Computed values

reaction H2* + I* → HI* + H* on Si-terminated TiSi(210) (axes b < c < a)
functional: r²SCAN+rVV10//rev-vdW-DF2
remark: the same calculation in rev-vdW-DF2 missed its lab check
activation energy E$_a$ (reference: reactants adsorbed separately): 1.46 eV